DFT results

According to DFT-PBEsol, SnSi7C8 [Pm, No. 6] has a lowest q = 0 optical phonon frequency ν_opt (minus sign if imaginary) of 119.6 cm^-1, an average high-frequency dielectric constant of 7.566 and a mean long-wavelength refractive index of 2.751.
According to DFT-PBEsol, cubic rubidium germanium bromide (remark: doubtful) has a lowest q = 0 optical phonon frequency ν_opt (minus sign if imaginary) of 23.02 cm^-1.
At the DFT-PBEsol level, antifluorite Mg2Sn [Fm-3m] shows a lowest q = 0 optical phonon frequency ν_opt (minus sign if imaginary) of 190.4 cm^-1.
According to MACE-MPA-0 (machine-learned potential), GaIn2Sb3 [I-4m2, No. 119] has a lowest q = 0 optical phonon frequency ν_opt (minus sign if imaginary) of 44.83 cm^-1.